Calculated properties

At the GLLB-SC level, GaPSSe3 (No. 1) (+0.5% isotropic strain within the (001) plane) shows a computed Eg (direct) of 3.340 eV.

At the r²SCAN level, Sc2S (No. 194) shows a volume per atom of 21 Å^3/atom.